PBE predicts that BaSrAs in No. 44 has a DOS within ~0.2 eV of E$_{F}$ of 0.468 states/eV per atom.
PBEsol gives Ni$_{8}$CO in No. 123 (spins alternating (110) planes) a magnetization M of 0.2 μB/atom.
MACE-MPA-0 (machine-learned potential) gives ordered In$_{0.2}$Al$_{0.8}$As$_{0.8}$Sb$_{0.2}$ in No. 44 a Debye temperature derived from elastic moduli of 293.5 K.
PBEsol predicts that ordered Si$_{0.5}$Ge$_{0.5}$ in No. 119 has a heat of formation of 0.2 eV per atom.
Stillinger-Weber (force field) predicts that Hg4SeTe2S in Aem2 (-2.25% biaxial strain in the (001) plane, other dimensions held) has a strain energy E$_{s}$ of 10.53 meV per atom and an average in-plane stress (tensile positive) of -2.591 GPa.
PBE predicts that ordered Al$_{0.75}$Ga$_{0.25}$Sb in No. 215 (-2% biaxial strain in the (001) plane) has a strain energy E$_{s}$ of 6.322 meV per atom and an average in-plane stress (tensile positive) of -1.710 GPa.
PBE predicts that Ta$_{2}$Cr$_{3}$Si in No. 194 has a heat of formation of -0.4 eV per atom.
r2SCAN gives Mo2Ru2CAs3 in P3m1 an atomic volume of 14 Å^3/atom.
LDA gives VSnS$_{3}$Se in No. 156 a magnetization M of 0.2 μB/atom.
revPBE gives trigonal BaSi$_{2}$ in No. 164 (-1.5% biaxial strain in the (0001) plane) a DOS within ~0.2 eV of E$_{F}$ of 0.295 states/eV per atom, a ⟨v$_{F}$⟩ of 5.554 10⁵ m/s, a strain energy E$_{s}$ of 4.150 meV per atom and an average in-plane stress (tensile positive) of -1.821 GPa.
PBEsol predicts that Mg$_{10}$GeBi in No. 5 has a DOS within ~0.4 eV of E$_{F}$ of 0.442 states/eV per atom.
r2SCAN predicts that LiC in No. 71 has a computed direct band gap of 3.979 eV.